First-principles data

Task: estimate the RPBE//r2SCAN+rVV10 result for the removal of one surface atom as TiBr4(g) on bare anatase TiO₂(101) after bromine-for-oxygen substitution (1.7 O nm⁻² replaced, Br:O exchange ratio 2:1) (surface area of 1.16 nm² per cell) (remark: not checked against measurements; an upper bound).
Answer: energy of removal at the most favourable site found, using surface ligands where any are needed 3.31 eV

Q: What does RPBE//r2SCAN+rVV10 give for the removal of one surface atom as GaBr3(g) on initially adsorbate-free β-Ga₂O₃(010) surface in a rearranged configuration, with O atoms replaced at an areal density of 2.9 nm⁻², each by 2 Br (surface area of 1.37 nm² per cell) (remark: not checked against measurements; a rebuilt layer, which a real surface needn't reach; an upper bound)?
A: The energy of removal at the most favourable site found, using surface ligands where any are needed is 1.60 eV.